Computed values

Al6Ta, (101) film, around 8 Å thick, {771} surface in the parent cubic setting, substitutional In on the outermost Al sites by HSEsol → density of electronic states g(E) within roughly 0.2 eV on either side of the Fermi level 0.459 states/eV per atom
IrPt (P4/nmm), (100) surface, 5.5 Å film by vdW-DF → density of electronic states g(E) within roughly 0.2 eV on either side of the Fermi level 1.112 states/eV per atom
Zn3NiZr4 (110) (P4/mmm), 6.9 Å thick by GGA-PBEsol → density of electronic states g(E) within roughly 0.2 eV on either side of the Fermi level 1.040 states/eV per atom
Ta3Ge2 (100) (P4/mbm), 3.4 Å thick by HSE03 → density of electronic states g(E) within roughly 0.2 eV on either side of the Fermi level 0.760 states/eV per atom
NiHf2GeSi (010) (C2/m), 3.9 Å thick by HSE → density of electronic states g(E) within roughly 0.2 eV on either side of the Fermi level 0.337 states/eV per atom
Zn2AuZr (110) (F-43m), 11.4 Å thick by MS-B86bl → density of electronic states g(E) within roughly 0.2 eV on either side of the Fermi level 0.362 states/eV per atom
BiLuO2 (R-3m) by r²SCAN → density of electronic states g(E) within roughly 0.2 eV on either side of the Fermi level 0.113 states/eV per atom
Ir4ScY3 (110) (P4/mmm), 4.6 Å thick by GGA-PBEsol (remark: doubtful) → density of electronic states g(E) within roughly 0.2 eV on either side of the Fermi level 0.495 states/eV per atom
Sc3BC3 (110) (P4/mmm), 4.7 Å thick by LDA → density of electronic states g(E) within roughly 0.2 eV on either side of the Fermi level 0.135 states/eV per atom
AuYCaGe (110) (F-43m), 10.1 Å thick by r²SCAN+SOC (remark: doubtful) → density of electronic states g(E) within roughly 0.2 eV on either side of the Fermi level 0.178 states/eV per atom
Al2Ti6C (111) (Fm-3m), 14.1 Å thick by BEEF-vdW → density of electronic states g(E) within roughly 0.2 eV on either side of the Fermi level 1.358 states/eV per atom, spin polarization ratio near the Fermi energy 5.90 %, maximum local spin moment 0.475 Bohr magnetons
Ga2Sc3N5, (001) film, around 8 Å thick, {110} surface in the parent cubic setting, substitutional Sb on the outermost N sites by r²SCAN → density of electronic states g(E) within roughly 0.2 eV on either side of the Fermi level 0.532 states/eV per atom
Zr2N (001) (I41/amd), 4.8 Å thick by r²SCAN+SOC → density of electronic states g(E) within roughly 0.2 eV on either side of the Fermi level 0.613 states/eV per atom
Zn5Cu4 (100) (I4/mmm), 7.9 Å thick by GGA-PBEsol (remark: doubtful) → density of electronic states g(E) within roughly 0.2 eV on either side of the Fermi level 0.278 states/eV per atom
Mn2CoAl (P4mm), (110) surface, 4.0 Å film by BEEF-vdW → density of electronic states g(E) within roughly 0.2 eV on either side of the Fermi level 0.914 states/eV per atom, maximum local spin moment 3.548 Bohr magnetons
TiTaMoAl (P4mm) by HSE → density of electronic states g(E) within roughly 0.2 eV on either side of the Fermi level 0.340 states/eV per atom, mean magnitude of the group velocity on the Fermi surface 3.703 10⁵ m/s